Computed values

compound  symmetry  case  functional  remark  surface energy σ [J m⁻²]
ScZn3  P63/mmc, no. 194  (0001) face, 4.4 Å film  PBE  -  1.1
lanthanum hexaboride  Pm-3m, no. 221  (110) face, 5.8 Å film  PBE  doubtful: it includes the strain energy of another functional's geometry  2.8